Calculated properties

Au2SbS2 (space group C2/m), neutral vacancy on the S sublattice
functional: r2SCAN+rVV10
total magnetic moment difference (cell with one vacancy minus perfect cell): 0.00 μ_B

SnMgLi2S4 (space group I-4), (121) surface plane
functional: r²SCAN
surface energy per unit area: 0.66 J m-2

Mg7Al8SnO8N8 (space group P1)
functional: HSE
calculated band-gap energy: 3.59 eV

KZnCO3F (space group P-6c2)
functional: r2SCAN+rVV10
magnetization M: 0.00 μB per atom

geversite (PtSb2), (111) surface plane
functional: r²SCAN
surface energy per unit area: 1.11 J m-2

hexagonal GaP
functional: r2SCAN, without spin-orbit coupling, over all directions
average electron effective mass: 0.30 mₑ
experiment: GaP (F-43m): electron mass 0.25 m_e (n-type, cyclotron mass, B along [100], pulsed-field cyclotron resonance)

Fe3Mn13 (space group Amm2)
functional: r²SCAN
largest atom-resolved magnetic moment: 3.62 μ_B
μ_0M_s: 0.32 T
modulus of the electron spin polarization P(EF): 18 %

Be2ZnSe3 (space group Cc)
functional: r²SCAN
heat of formation: -0.90 eV atom⁻¹